DFT results

- FeRu₂Co₃Ga₆ in C2/m: r2SCAN+rVV10 electronic density of states near the Fermi level (within about 0.4 eV) 0.640 states/eV per atom, enthalpy of mixing ΔH_mix from the P4/mmm end members FeCoGa₂ and RuCoGa₂ 29.81 meV per atom